r²SCAN predicts that WNi2B2 in Cmmm has a D_calc of 11.35 g cm⁻³, an energy above the convex hull of competing phases of 278 meV atom⁻¹, a cohesive energy of 6.02 eV per atom and a DOS at E_F of 0.31 per eV per atom. r²SCAN predicts that KSbO3 in R-3 has a D_calc of 4.51 g cm⁻³ and a cohesive energy of 4.16 eV per atom. r²SCAN predicts that Ra2BaPoO6 in Fm-3m, No. 225 has a D_calc of 7.92 g cm⁻³, an energy above the convex hull of competing phases of 4 meV atom⁻¹ and a cohesive energy of 4.61 eV per atom. r²SCAN gives Mn2Ge in P63/mmc, No. 194 a D_calc of 6.85 g cm⁻³, an energy above the convex hull of competing phases of 42 meV atom⁻¹, a cohesive energy of 3.59 eV per atom and a DOS at E_F of 0.53 per eV per atom. r²SCAN predicts that WMoSe2I2 in Imm2 has a D_calc of 7.71 g cm⁻³, an energy above the convex hull of competing phases of 64 meV atom⁻¹ and a cohesive energy of 4.00 eV per atom. r²SCAN predicts that CsAu2As in Pnma, No. 62 has a D_calc of 6.72 g cm⁻³, an energy above the convex hull of competing phases of 20 meV atom⁻¹ and a cohesive energy of 3.03 eV per atom. r²SCAN gives BaAuIn2 in Cmcm a D_calc of 8.16 g cm⁻³, an energy above the convex hull of competing phases of 28 meV atom⁻¹, a cohesive energy of 3.20 eV per atom and a DOS at E_F of 0.46 per eV per atom. r²SCAN gives Na2Ba4W2O11 in Amm2 a D_calc of 6.35 g cm⁻³, an energy above the convex hull of competing phases of -49 meV atom⁻¹ and a cohesive energy of 5.80 eV per atom. r2SCAN+U gives CrVTcO6 in P42nm, No. 102 a D_calc of 5.38 g cm⁻³, an energy above the convex hull of competing phases of 15 meV atom⁻¹ and a DOS at E_F of 0.12 per eV per atom. r2SCAN+rVV10 gives Li3Fe5S8 in P1, No. 1 a D_calc of 2.99 g cm⁻³ and a cohesive energy of 4.20 eV per atom. PBE predicts that Sc2IrHg in Fm-3m, No. 225 has a D_calc of 10.49 g cm⁻³, an energy above the convex hull of competing phases of 84 meV atom⁻¹, a cohesive energy of 4.58 eV per atom and a DOS at E_F of 0.59 per eV per atom. r2SCAN+U gives Cs2Co2O5 in R32, No. 155 a D_calc of 3.85 g cm⁻³. r²SCAN gives Rb2K2Au9 in R-3m, No. 166 a D_calc of 10.00 g cm⁻³, an energy above the convex hull of competing phases of 52 meV atom⁻¹, a cohesive energy of 2.88 eV per atom and a DOS at E_F of 0.21 per eV per atom. r2SCAN+rVV10 predicts that SrGeO2Se in Cm has a D_calc of 4.17 g cm⁻³ and a cohesive energy of 4.91 eV per atom. r2SCAN+rVV10 predicts that K6LaSb3 in C2/m, No. 12 has a D_calc of 2.98 g cm⁻³ and a cohesive energy of 2.52 eV per atom. r²SCAN predicts that Li2CN2 in I4/mmm has a D_calc of 1.54 g cm⁻³, an energy above the convex hull of competing phases of -366 meV atom⁻¹ and a cohesive energy of 4.83 eV per atom. Experimentally, it has a density of 1.51 g/cm³ (tetragonal). PBE predicts that ScFe2Co3 in P6/mmm has a D_calc of 6.91 g cm⁻³, a cohesive energy of 4.97 eV per atom and a DOS at E_F of 0.64 per eV per atom. PBE gives LaFe3P in P4/nmm, No. 129 a D_calc of 6.66 g cm⁻³, a cohesive energy of 5.00 eV per atom and a DOS at E_F of 0.36 per eV per atom. r²SCAN gives NaCuO in P63/mmc, No. 194 a D_calc of 4.00 g cm⁻³, an energy above the convex hull of competing phases of 65 meV atom⁻¹ and a cohesive energy of 3.64 eV per atom. r²SCAN gives LiLaTi2O6 in R3, No. 146 a D_calc of 4.39 g cm⁻³, an energy above the convex hull of competing phases of 46 meV atom⁻¹ and a cohesive energy of 6.51 eV per atom. r²SCAN gives Lu3SbF12 in R3, No. 146 a D_calc of 4.96 g cm⁻³, an energy above the convex hull of competing phases of 100 meV atom⁻¹ and a cohesive energy of 5.44 eV per atom. r2SCAN+rVV10 predicts that Sm3Mg2N5S2 in P4/nmm has a D_calc of 5.18 g cm⁻³ and an energy above the convex hull of competing phases of 50 meV atom⁻¹. r²SCAN predicts that SrSc2ThO6 in I-42m, No. 121 has a D_calc of 6.40 g cm⁻³, an energy above the convex hull of competing phases of 95 meV atom⁻¹ and a cohesive energy of 7.00 eV per atom. PBE gives LaCdAsO in P4/nmm, No. 129 a D_calc of 6.74 g cm⁻³, an energy above the convex hull of competing phases of -59 meV atom⁻¹ and a cohesive energy of 4.57 eV per atom.